RPBE gives an O vacancy near the interface of Al2O3 on In-terminated InAs(001) (0.4 Å into the amorphous Al2O3 from interface 1, the upper cation-terminated (001) face of InAs against Al2O3, total charge 0, reaction: the O vacancy + H2 → 2 H on its cations) (remark: one path at one site in one model; the H2 is bound to the site; an end point may not be fully relaxed; may include a change elsewhere in the stack; the path dips below its start; the reactants have a lower arrangement; not checked against measurements) a relative energy of the initial state (zero: separated neutral site and H2 gas molecule) of 0.92 eV.

HSE06 predicts that a vacancy of N in BN (F-43m) (net spin 0 μB at charge +3 and 1 μB at charge +2) has a (+3/+2) thermodynamic transition level above the valence band edge of 0.49 eV and a (+3/+2) thermodynamic transition level below the conduction band edge of 5.30 eV.

transition-state theory on HSE06-D3(BJ)//r2SCAN+rVV10 with a CCSD(T) cluster correction gives the etch step (*Si)GeH2Cl + H2O(g) → *SiH + GeH2Cl(OH)(g) (H2O breaking the last Ge-Si back bond) on Si(111), with one H on each top Si atom (1.15 nm² cell) (remark: r2SCAN+rVV10 missed its lab check on barriers; a lower path may exist) a log₁₀ of the barrier-crossing rate (s⁻¹ per free site) from the gas phase at 25 °C and 1 Torr of -28.9, a log₁₀ of the barrier-crossing rate (s⁻¹ per free site) from the gas phase at 250 °C and 1 Torr of -15.6, a log₁₀ of the barrier-crossing rate (s⁻¹ per free site) from the gas phase at 600 °C and 1 Torr of -8.4, a log₁₀ of the surface reaction rate constant k (s⁻¹) from the adsorbed state at 25 °C of -23.1 and a log₁₀ of the surface reaction rate constant k (s⁻¹) from the adsorbed state at 250 °C of -8.9.

HSE06 ΔSCF on r2SCAN+rVV10 geometries predicts that a Si atom (bonded to 3 H and Si; 2.2 Å above the adsorbate-free surface's top heavy atom) of intact adsorbed Si2H6 on fluorinated (-111) facet of m-HfO2 (θ_F = 18.3 nm⁻²) (surface coverage 0.76 nm⁻²) (remark: its lab check passed, but had no case like this; the surface is metastable, as it has a lower form) has a Si 2p3/2 BE (vs. E_vac of the adsorbate-free surface, one-point calibration to experiment) of 106.39 eV.

HSE06 at r2SCAN's lattice predicts that a nearest-neighbor Al_Zn–Al_Zn pair in zinc telluride (charge 0, Cs symmetry, local vibrational mode: the 3rd highest of 5) has a harmonic vibrational frequency (64-site supercell, single k-point) of 302 cm^-1.

PBEsol gives rutile TiO2 with 1 La for Ti and 1 Cl for O in 16 formula units (lowest arrangement found, stress-free, space group Cm, the ideal rutile cell's axes a ≤ b) (remark: not checked against measurements; the rutile cell can't hold a distortion that may lower it; functionals disagree on whether it's polar; the cell is polar, so this may be a frozen ferroelectric's response; its symmetry isn't settled; undoped rutile TiO2 comes out much too soft; includes local shifts around the defects) a point-charge polarization with formal ionic charges of 25.6 μC cm⁻².

HSE06 predicts that the point defect Mn_Al in alpha-aluminum oxide (overall spin moment 4 μB when the defect charge is 0, 5 μB when it is -1) has a ΔQ (0/-1) of 2.00 amu^½ Å and a maximum ionic displacement between the 0 and -1 charge states of 0.17 Å.

rev-vdW-DF2//r2SCAN+rVV10 gives the reaction ZnEt2 → ZnEt* + Et* (dissociative adsorption) on bare Ti(0001) facet (surface supercell of 1.19 nm²) (remark: r2SCAN+rVV10 missed its lab check on barriers; its electronic state is in doubt; may bind too weakly, as it quenches the slab's magnetism in r2SCAN+rVV10; r2SCAN+rVV10's magnetism here may be an artefact) a forward reaction barrier from the adsorbed state of 0.61 eV.